Relaxed structures from a DFT study of interstitial Zn at the Sb core of the 30° Shockley partial in AlSb (F-43m)

They can include metastable forms and reference structures, such as a clean host or a free molecule. Learned potentials proposed many of the starting structures, and made any amorphous part.

The defect in the dipole's cell (Al288Sb288Zn, charge -2), relaxed in r2SCAN:
577
Lattice="23.3494 -21.4254 1.0394 22.1577 21.4254 -0.9375 0 0 17.4789" pbc="T T T"
Sb 13.615 10.241 -0.395
Al 16.156 11.125 -0.259
Al 31.305 11.166 -0.328
Sb 18.732 6.677 -0.209
Sb 26.32 6.674 -0.177
Al 21.261 7.561 -0.174
Al 28.833 7.567 -0.237
Sb 21.237 10.237 -0.187
Sb 28.802 10.24 -0.239
Al 23.763 11.129 -0.181
Sb 16.183 13.808 -0.23
Al 18.723 14.693 -0.151
Al 26.294 14.702 -0.174
Al 18.797 4 -0.137
Al 26.392 4.002 -0.118
Sb 23.771 13.805 -0.141
Sb 18.786 17.369 -0.057
Sb 26.335 17.378 -0.086
Al 16.468 0.441 0.033
Al 24.02 0.434 0.033
Al 21.324 18.277 -0.027
Sb 13.97 -0.476 0.115
Zn 10.211 -0.745 0.156
Al 14.113 -3.151 0.276
Al 29.272 -3.121 0.255
Sb 31.915 -7.568 0.427
Sb 34.465 -3.913 0.419
Al 11.657 -6.745 0.465
Al 34.446 -6.618 0.528
Sb 11.627 -4.08 0.47
Sb 9.136 -7.602 0.65
Al 6.7 -3.142 0.802
Al 37.025 -3.067 0.914
Sb 6.852 -0.455 1.004
Al 4.353 0.458 1.033
Sb 44.855 -0.468 1.184
Al 42.371 0.448 1.243
Sb 4.629 3.127 1.335
Sb 37.188 -0.406 1.37
Al 7.207 3.971 1.445
Sb 7.253 6.662 1.518
Al 37.58 4.08 1.62
Sb 37.624 6.741 1.657
Al 9.802 7.528 1.713
Sb 35.072 3.26 1.811
Al 32.59 7.629 1.804
Sb 32.573 10.287 1.829
Al 12.347 11.164 1.766
Sb 12.432 3.053 1.856
Sb 14.912 6.668 1.875
Sb 30.099 6.683 1.94
Sb 17.433 10.24 1.939
Al 14.963 3.984 1.964
Al 30.161 4.007 2.005
Sb 22.534 6.672 2.018
Al 17.447 7.56 1.963
Al 25.054 7.56 2.008
Sb 25.021 10.232 2
Al 19.967 11.127 1.996
Al 27.539 11.123 1.956
Sb 19.984 13.805 2.035
Sb 27.529 13.79 1.998
Sb 32.74 -0.455 2.12
Sb 20.086 3.113 2.066
Sb 27.657 3.108 2.071
Al 22.604 3.998 2.08
Al 22.514 14.7 2.054
Sb 22.568 17.375 2.146
Al 25.098 18.285 2.125
Sb 17.754 -0.456 2.226
Sb 25.307 -0.461 2.221
Al 20.25 0.441 2.21
Al 27.815 0.435 2.183
Al 12.789 0.425 2.344
Sb 20.396 -18.298 2.402
Al 22.921 -17.395 2.372
Sb 22.995 -14.718 2.449
Al 22.995 -6.691 2.449
Sb 22.935 -4.017 2.373
Al 17.877 -3.127 2.378
Al 25.455 -3.133 2.381
Al 17.977 -13.805 2.506
Al 25.526 -13.827 2.467
Sb 17.982 -11.135 2.53
Sb 25.551 -11.149 2.49
Al 28.088 -10.273 2.548
Al 20.499 -10.249 2.484
Sb 20.476 -7.577 2.461
Sb 28.078 -7.593 2.508
Al 15.428 -6.704 2.522
Sb 15.38 -4.034 2.459
Sb 30.567 -4.016 2.482
Al 33.091 -3.08 2.534
Al 12.943 -10.283 2.635
Sb 12.928 -7.626 2.63
Al 30.609 -6.695 2.587
Al 35.051 0.721 2.619
Sb 33.171 -11.194 2.697
Sb 35.717 -7.562 2.745
Sb 10.405 -0.674 2.688
Al 10.425 -3.318 2.755
Al 7.883 -6.739 2.867
Al 38.266 -6.705 2.984
Sb 7.888 -4.084 2.965
Sb 38.322 -4.025 3.075
Al 40.885 -3.148 3.176
Sb 3.088 -0.456 3.207
Al 8.069 0.421 3.301
Al 0.594 0.451 3.285
Sb 41.134 -0.478 3.409
Al 38.642 0.396 3.511
Sb 8.496 3.07 3.642
Sb 38.801 3.097 3.753
Sb 11.078 6.601 3.93
Al 36.368 7.629 3.855
Al 11.086 3.888 3.99
Al 33.87 4.187 4.006
Sb 33.832 6.825 3.996
Al 13.609 7.544 4.037
Sb 13.615 10.243 3.976
Al 31.313 11.145 4.041
Al 28.836 7.57 4.131
Sb 28.802 10.239 4.13
Al 16.154 11.132 4.113
Sb 16.177 13.818 4.143
Sb 16.279 3.108 4.181
Sb 31.429 3.109 4.177
Al 18.8 4.004 4.233
Al 26.388 3.997 4.25
Sb 18.736 6.679 4.161
Sb 26.323 6.671 4.191
Al 21.263 7.562 4.197
Sb 21.238 10.237 4.182
Al 23.763 11.129 4.189
Sb 23.77 13.803 4.229
Al 18.718 14.698 4.223
Al 26.291 14.703 4.199
Al 31.523 0.412 4.329
Sb 23.878 3.106 4.275
Sb 18.776 17.375 4.324
Sb 26.335 17.375 4.285
Al 21.316 18.281 4.346
Sb 21.525 -0.453 4.409
Sb 29.025 -0.463 4.411
Al 16.526 0.441 4.415
Al 24.031 0.434 4.392
Sb 24.172 -18.295 4.547
Al 21.657 -3.125 4.544
Sb 14.063 -0.474 4.524
Al 19.145 -17.402 4.604
Al 26.718 -17.4 4.571
Al 21.737 -13.826 4.641
Sb 24.265 -7.584 4.643
Al 19.206 -6.687 4.643
Sb 19.147 -4.015 4.571
Sb 26.736 -4.028 4.589
Al 29.26 -3.126 4.632
Sb 19.217 -14.722 4.675
Sb 26.79 -14.72 4.65
Al 29.341 -13.859 4.741
Sb 29.368 -11.167 4.744
Sb 21.756 -11.149 4.667
Al 24.281 -10.26 4.67
Al 16.72 -10.246 4.722
Sb 16.695 -7.579 4.704
Al 26.794 -6.704 4.676
Al 14.122 -3.153 4.65
Sb 14.209 -11.139 4.812
Sb 31.919 -7.568 4.796
Sb 34.481 -3.913 4.783
Al 31.906 -10.267 4.858
Al 11.687 -6.801 4.853
Al 34.451 -6.62 4.894
Sb 11.682 -4.17 4.905
Sb 9.15 -7.622 5.023
Al 6.692 -3.116 5.188
Al 35.107 0.721 5.234
Al 37.062 -3.103 5.263
Al 4.326 0.455 5.42
Sb 6.794 -0.45 5.464
Sb 44.827 -0.461 5.56
Al 42.327 0.445 5.639
Sb 37.415 -0.475 5.72
Sb 4.629 3.124 5.71
Al 7.217 3.949 5.837
Sb 7.256 6.647 5.896
Al 37.605 4.083 5.953
Sb 37.631 6.743 6.015
Sb 35.114 3.237 6.134
Al 9.802 7.527 6.083
Al 12.345 11.164 6.136
Sb 12.44 3.028 6.226
Sb 14.913 6.666 6.244
Al 32.584 7.637 6.211
Sb 32.573 10.292 6.219
Sb 10.303 -0.642 6.33
Al 14.953 3.979 6.331
Al 30.151 4.011 6.343
Sb 30.094 6.686 6.31
Al 17.445 7.559 6.331
Sb 17.433 10.239 6.306
Al 27.542 11.127 6.326
Sb 20.09 3.115 6.437
Sb 27.649 3.108 6.44
Sb 22.537 6.674 6.388
Al 25.057 7.562 6.376
Sb 25.023 10.234 6.369
Al 19.967 11.124 6.364
Sb 19.984 13.8 6.402
Sb 27.537 13.795 6.366
Al 22.513 14.697 6.422
Sb 32.957 -0.394 6.475
Al 22.607 4 6.452
Sb 22.566 17.371 6.512
Al 25.092 18.283 6.489
Sb 17.78 -0.454 6.617
Sb 25.278 -0.465 6.603
Al 20.27 0.444 6.589
Al 27.774 0.435 6.579
Al 22.914 -17.396 6.742
Sb 22.93 -4.019 6.744
Al 12.684 0.361 6.665
Sb 20.386 -18.3 6.775
Sb 22.993 -14.718 6.818
Al 25.525 -13.827 6.835
Sb 20.473 -7.576 6.831
Al 22.992 -6.691 6.819
Sb 15.389 -4.031 6.837
Sb 30.591 -3.994 6.847
Al 17.884 -3.127 6.754
Al 25.448 -3.135 6.753
Al 17.982 -13.801 6.871
Sb 17.983 -11.133 6.898
Sb 25.554 -11.147 6.858
Al 28.091 -10.267 6.915
Al 20.499 -10.248 6.854
Sb 28.087 -7.583 6.875
Al 15.432 -6.7 6.898
Al 33.122 -3.044 6.892
Al 12.949 -10.296 7.024
Sb 12.943 -7.648 7.028
Al 30.621 -6.679 6.953
Sb 33.17 -11.195 7.067
Sb 35.712 -7.561 7.117
Al 10.411 -3.155 7.054
Al 7.89 -6.722 7.228
Sb 7.911 -4.071 7.326
Al 38.259 -6.701 7.365
Sb 38.304 -4.019 7.47
Al 40.864 -3.136 7.555
Sb 3.057 -0.459 7.577
Al 0.584 0.456 7.65
Al 8.278 0.332 7.699
Sb 41.045 -0.458 7.817
Al 38.544 0.476 7.962
Sb 8.515 3.027 8.023
Sb 38.782 3.151 8.136
Al 36.373 7.599 8.227
Al 11.083 3.89 8.342
Sb 11.081 6.603 8.297
Sb 13.616 10.243 8.344
Al 33.867 4.058 8.35
Sb 33.857 6.728 8.355
Al 13.61 7.545 8.402
Al 31.306 11.168 8.411
Sb 16.274 3.107 8.546
Sb 31.392 3.133 8.536
Sb 18.734 6.678 8.53
Al 28.834 7.568 8.503
Sb 28.803 10.239 8.5
Al 16.156 11.127 8.48
Sb 16.182 13.809 8.509
Al 31.604 0.47 8.618
Sb 23.882 3.107 8.648
Al 18.795 4.001 8.602
Al 26.392 4.002 8.622
Sb 26.32 6.675 8.563
Al 21.261 7.562 8.566
Sb 21.237 10.237 8.552
Al 23.762 11.128 8.558
Sb 23.768 13.803 8.598
Al 18.721 14.694 8.588
Al 26.289 14.705 8.564
Sb 29.097 -0.454 8.747
Sb 18.782 17.37 8.681
Sb 26.329 17.376 8.652
Al 21.319 18.277 8.71
Sb 21.524 -0.456 8.793
Al 16.479 0.437 8.771
Al 24.023 0.435 8.777
Sb 24.169 -18.292 8.914
Al 26.715 -17.396 8.934
Sb 19.15 -4.02 8.946
Al 21.657 -3.127 8.919
Sb 14.003 -0.47 8.861
Al 19.144 -17.394 8.978
Sb 19.215 -14.715 9.046
Sb 26.789 -14.716 9.019
Al 21.736 -13.823 9.01
Sb 21.758 -11.145 9.036
Al 24.283 -10.257 9.038
Sb 24.268 -7.58 9.011
Al 19.206 -6.691 9.017
Al 26.798 -6.698 9.043
Sb 26.744 -4.021 8.956
Al 14.107 -3.139 9.014
Al 29.271 -3.121 8.994
Al 29.339 -13.854 9.104
Sb 29.367 -11.163 9.112
Al 16.718 -10.256 9.094
Sb 16.696 -7.587 9.077
Sb 14.211 -11.166 9.191
Al 31.905 -10.266 9.226
Sb 31.915 -7.567 9.166
Al 11.671 -6.743 9.204
Sb 11.643 -4.101 9.215
Sb 34.465 -3.912 9.158
Al 34.446 -6.618 9.267
Sb 9.147 -7.604 9.388
Al 6.69 -3.127 9.542
Al 37.026 -3.067 9.653
Sb 6.771 -0.454 9.777
Al 4.308 0.462 9.772
Sb 44.842 -0.467 9.919
Al 42.361 0.449 9.98
Sb 37.192 -0.406 10.109
Sb 4.625 3.128 10.074
Al 7.216 3.958 10.177
Sb 7.253 6.654 10.258
Al 37.581 4.079 10.361
Sb 37.625 6.739 10.401
Al 9.8 7.53 10.445
Al 32.591 7.628 10.544
Al 12.346 11.165 10.504
Sb 12.438 3.039 10.585
Sb 35.073 3.26 10.551
Sb 14.913 6.669 10.611
Sb 32.574 10.286 10.568
Sb 10.265 -0.605 10.704
Al 14.953 3.983 10.696
Al 30.162 4.007 10.745
Sb 30.099 6.683 10.679
Al 17.446 7.561 10.701
Al 25.054 7.562 10.748
Sb 17.433 10.241 10.678
Sb 25.022 10.234 10.738
Al 19.966 11.127 10.735
Al 27.54 11.127 10.693
Sb 27.535 13.795 10.731
Sb 20.086 3.113 10.805
Sb 27.658 3.108 10.811
Al 22.604 3.999 10.82
Sb 22.535 6.672 10.757
Sb 19.981 13.804 10.774
Al 22.51 14.699 10.791
Sb 32.741 -0.455 10.859
Al 27.816 0.435 10.924
Sb 22.559 17.374 10.884
Al 25.085 18.286 10.852
Sb 17.754 -0.454 10.973
Sb 25.308 -0.461 10.965
Al 12.659 0.373 11.012
Al 20.248 0.442 10.958
Sb 20.392 -18.298 11.14
Al 22.916 -17.392 11.108
Sb 22.936 -4.018 11.115
Al 17.877 -3.125 11.121
Al 25.455 -3.133 11.122
Sb 22.993 -14.716 11.187
Al 17.978 -13.805 11.247
Al 25.524 -13.825 11.202
Sb 25.551 -11.148 11.227
Al 20.5 -10.249 11.225
Sb 20.477 -7.577 11.203
Sb 28.078 -7.59 11.245
Al 22.996 -6.691 11.19
Sb 15.381 -4.031 11.195
Sb 30.567 -4.016 11.221
Sb 17.983 -11.135 11.271
Al 28.087 -10.27 11.282
Al 15.428 -6.699 11.264
Al 30.609 -6.694 11.325
Al 33.092 -3.079 11.273
Sb 33.17 -11.192 11.435
Al 12.943 -10.281 11.382
Sb 12.929 -7.625 11.375
Al 10.393 -3.129 11.385
Al 35.054 0.72 11.359
Sb 35.717 -7.56 11.484
Al 7.889 -6.725 11.594
Al 38.266 -6.704 11.724
Sb 7.909 -4.073 11.685
Sb 38.322 -4.024 11.815
Al 40.885 -3.148 11.917
Sb 3.041 -0.454 11.941
Al 8.187 0.379 11.965
Al 0.561 0.455 12.029
Sb 41.136 -0.478 12.153
Al 38.644 0.394 12.254
Sb 8.495 3.051 12.378
Sb 38.802 3.095 12.494
Al 36.368 7.631 12.598
Al 11.072 3.895 12.69
Al 33.871 4.187 12.746
Sb 11.078 6.606 12.664
Sb 33.832 6.826 12.736
Sb 13.615 10.244 12.714
Al 13.609 7.546 12.769
Al 31.315 11.146 12.777
Sb 16.273 3.108 12.913
Sb 31.43 3.11 12.917
Sb 18.733 6.676 12.899
Sb 26.323 6.672 12.93
Al 21.26 7.56 12.935
Al 28.837 7.572 12.869
Sb 21.236 10.236 12.921
Sb 28.803 10.241 12.867
Al 16.154 11.133 12.851
Al 23.761 11.127 12.927
Sb 16.177 13.818 12.883
Al 26.287 14.698 12.929
Sb 23.878 3.106 13.015
Al 18.796 4 12.971
Al 26.388 3.998 12.989
Sb 23.766 13.801 12.966
Al 18.718 14.698 12.963
Sb 26.319 17.371 13.015
Al 16.478 0.439 13.139
Al 24.03 0.434 13.136
Al 31.525 0.413 13.069
Sb 18.775 17.375 13.065
Al 21.315 18.281 13.087
Sb 13.998 -0.477 13.202
Sb 21.522 -0.454 13.154
Sb 29.028 -0.462 13.151
Sb 24.163 -18.293 13.284
Al 19.145 -17.402 13.343
Al 26.709 -17.393 13.296
Sb 19.147 -4.015 13.313
Sb 26.738 -4.029 13.329
Al 21.656 -3.125 13.287
Sb 19.218 -14.723 13.415
Sb 26.786 -14.714 13.388
Al 21.738 -13.827 13.38
Sb 21.758 -11.149 13.407
Al 24.282 -10.261 13.41
Sb 16.695 -7.578 13.445
Sb 24.267 -7.585 13.383
Al 19.207 -6.687 13.385
Al 26.795 -6.704 13.415
Al 14.118 -3.146 13.38
Al 29.261 -3.126 13.372
Al 29.336 -13.848 13.466
Sb 29.366 -11.159 13.48
Al 16.721 -10.245 13.463
Sb 31.919 -7.567 13.535
Sb 11.646 -4.103 13.54
Sb 34.481 -3.912 13.523
Sb 14.209 -11.135 13.558
Al 31.906 -10.266 13.595
Al 11.666 -6.754 13.568
Al 34.452 -6.619 13.634
Sb 9.146 -7.62 13.751
Al 6.677 -3.146 13.891
Al 37.063 -3.103 14.003
Al 35.109 0.721 13.974
Sb 6.742 -0.461 14.071
Al 4.286 0.475 14.131
Sb 44.823 -0.462 14.314
Al 42.325 0.444 14.387
Sb 4.621 3.136 14.441
Sb 37.416 -0.476 14.462
Al 7.202 3.984 14.528
Sb 7.248 6.672 14.626
Al 37.605 4.082 14.693
Sb 37.633 6.742 14.755
Al 9.801 7.53 14.815
Sb 12.432 3.054 14.948
Sb 35.115 3.237 14.874
Al 32.585 7.64 14.95
Al 12.346 11.165 14.874
Sb 14.911 6.669 14.981
Sb 30.094 6.689 15.049
Sb 17.433 10.239 15.045
Sb 32.572 10.296 14.957
Sb 10.277 -0.629 15.065
Al 14.96 3.985 15.064
Al 30.152 4.013 15.082
Sb 22.535 6.671 15.127
Al 17.446 7.559 15.069
Al 25.055 7.56 15.115
Sb 25.021 10.233 15.107
Al 19.967 11.124 15.104
Al 27.54 11.123 15.064
Sb 19.986 13.8 15.142
Sb 27.529 13.793 15.101
Sb 32.959 -0.394 15.215
Sb 20.086 3.112 15.175
Sb 27.65 3.109 15.18
Al 22.605 3.997 15.191
Al 22.515 14.697 15.161
Al 25.097 18.283 15.226
Sb 17.745 -0.454 15.344
Sb 25.28 -0.466 15.343
Al 20.247 0.441 15.326
Al 27.776 0.435 15.319
Sb 22.57 17.372 15.252
Al 12.72 0.407 15.364
Sb 20.385 -18.3 15.515
Al 22.913 -17.396 15.482
Sb 22.931 -4.02 15.484
Al 17.876 -3.125 15.491
Al 25.45 -3.136 15.493
Sb 22.993 -14.718 15.559
Al 17.983 -13.802 15.611
Al 25.525 -13.826 15.574
Sb 17.984 -11.134 15.637
Sb 25.554 -11.146 15.599
Al 20.501 -10.249 15.594
Sb 20.476 -7.578 15.571
Sb 28.088 -7.582 15.615
Al 15.428 -6.699 15.636
Al 22.994 -6.693 15.559
Sb 15.377 -4.03 15.568
Sb 30.592 -3.994 15.587
Al 33.123 -3.044 15.632
Al 28.091 -10.265 15.653
Sb 12.924 -7.612 15.749
Al 30.622 -6.679 15.693
Al 10.387 -3.238 15.731
Sb 33.171 -11.193 15.806
Al 12.94 -10.272 15.757
Sb 35.713 -7.56 15.857
Al 7.885 -6.742 15.957
Sb 7.883 -4.082 16.046
Al 38.26 -6.701 16.105
Sb 38.304 -4.019 16.211
Al 8.045 0.456 16.239
Al 40.865 -3.137 16.297
Sb 3.084 -0.459 16.321
Al 0.6 0.454 16.396
Sb 41.045 -0.459 16.563
Al 38.544 0.475 16.705
Sb 8.49 3.08 16.731
Sb 38.783 3.15 16.876
Sb 11.076 6.603 17.037
Al 36.371 7.605 16.961
Al 11.085 3.893 17.072
Al 33.867 4.06 17.089
Sb 33.857 6.729 17.094
Al 13.61 7.542 17.142
Sb 16.27 3.11 17.285
Sb 31.392 3.134 17.275
Al 31.604 0.471 17.357
Sb 23.881 3.107 17.387
Sb 21.519 -0.457 17.522
Sb 29.098 -0.454 17.486
Sb 24.171 -18.293 17.654
Al 19.146 -17.394 17.719
Al 26.714 -17.394 17.672
Sb 19.146 -4.02 17.681
Sb 26.745 -4.022 17.696
Al 21.655 -3.128 17.655
Sb 19.216 -14.716 17.786
Sb 26.788 -14.716 17.76
Al 21.737 -13.824 17.752
Al 29.336 -13.848 17.843
Sb 21.759 -11.146 17.776
Al 16.718 -10.257 17.831
Al 24.284 -10.258 17.779
Sb 16.694 -7.587 17.813
Sb 24.27 -7.581 17.752
Al 19.206 -6.692 17.753
Al 26.799 -6.699 17.784
Sb 14.207 -11.158 17.919
Sb 29.366 -11.16 17.852
Al 31.905 -10.266 17.966
